Calculated properties

| Compound | Symmetry | Case | Functional | Remark | Defect formation energy [eV] |
|---|---|---|---|---|---|
| nickel cobalt sulphide | I41/amd, no. 141 | neutral S_Ni defect, 28-site supercell, all Δμ = 0 relative to the elemental phases | PET-OMat-S (machine-learned potential) | - | 2.56 |
| chalcopyrite MgSiAs2 | I-42d | neutral Si interstitial, 32-atom cell, from the pure elements | DFT (PBEsol) | - | 2.67 |
| face-centered cubic aluminium | - | neutral Al_i defect, 27-site supercell, all Δμ = 0 relative to the elemental phases | PET-OMAD-S (machine-learned potential) | - | 3.89 |
| Al3BAs4 | R3m | neutral As-on-B antisite, 32-atom cell, from the pure elements | MACE-MPA-0+D3(BJ) (machine-learned potential) | - | -0.90 |
| ordered Sn0.5Ge0.25Si0.25O2 | P2, no. 3 | neutral Ge_Si defect, 48-site supercell, all Δμ = 0 relative to the elemental phases | r2SCAN meta-GGA | - | 3.00 |
| half-Heusler ZrCoBi | - | neutral Bi_Zr defect, 48-site supercell, all Δμ = 0 relative to the elemental phases | RPBE | doubtful: it includes the strain energy of another functional's geometry | 3.06 |
| hexagonal Ta5Si3 | P63/mcm | neutral N interstitial, 32-atom cell, Ta-rich | DFT (PBEsol) | - | -3.83 |
| SiO2 | P6322 | neutral O vacancy (site 2 of 2), 36-atom cell, O-rich | SevenNet-0+D3(BJ) (machine-learned potential) | doubtful: the cell's symmetry or starting geometry may have kept it from a lower structure | 5.46 |
| ScTaC2 | R-3m, no. 166 | neutral V_Ta defect, 28-site supercell, all Δμ = 0 relative to the elemental phases | DFT (PBEsol) | - | 9.70 |
| LaMg4Si3 | P4/mmm | neutral Si vacancy (8-fold site), 32-atom cell, from the pure elements | DFT (PBEsol) | - | 1.15 |
| Al5B2P7 | Cm, no. 8 | neutral V_P defect (next to 2 B), 28-site supercell, all Δμ = 0 relative to the elemental phases | PBEsol+D3(BJ) | doubtful: it includes the strain energy of another functional's geometry | 4.25 |
| Cu3Al4 | C2/m | neutral Al vacancy (next to 7 Al and 5 Cu), 35-atom cell, Al-rich | r2SCAN meta-GGA | doubtful: it includes the strain energy of another functional's geometry | 0.75 |
| CaH2O2 | - | neutral V_O defect in a sheet, 35-site supercell, all Δμ = 0 relative to the elemental phases | DFT (PBE) | - | 4.05 |
| TiZnTe4 | P2/m, no. 10 | neutral V_Zn defect, 24-site supercell, all Δμ = 0 relative to the elemental phases | r2SCAN meta-GGA | doubtful: it includes the strain energy of another functional's geometry | 0.85 |
| SnSi11 | R3 | neutral Si vacancy (site 2 of 7), 24-atom cell, Si-rich | SevenNet-l3i5 (machine-learned potential) | - | 2.25 |
| Al6P5N | P31m | neutral Al vacancy (site 3 of 3), 36-atom cell, from the pure elements | PET-OMat-S (machine-learned potential) | - | 4.49 |